With r2SCAN+rVV10, we obtain for MgO(100) (Fm-3m) grown on Sr4As2O(001) (I4/mmm) a work of separation W_sep of 0.577 J m⁻², a minimum atom–atom distance between film and substrate of 2.62 Å and a potential step due to the interface dipole of -0.392 eV. With r2SCAN+rVV10, we obtain for Ta2C(10-10) (P-3m1) grown on TeO2(101) (P41212) (remark: this method failed a lab check: work of separation) a work of separation W_sep of 4.77 J m⁻².